[rev-vdW-DF2//r2SCAN+rVV10] pristine Ru(0001), reaction Hf(NEtMe)4 → C12H31HfN4* + H* (by C-H scission; Hf(NEtMe)4 = tetrakis(ethylmethylamido)hafnium) at a full inhibitor layer of (dimethylamino)trimethylsilane (bound by SiMe3(NMe2) → SiC5H14N* + ½ H2; 1.9 per nm²), less one molecule per cell,, 1.57 nm² cell (remark: not checked against measurements; the inhibitors move aside, over an unknown barrier): reaction energy from the separated reactants to the adsorbed products = -2.53 eV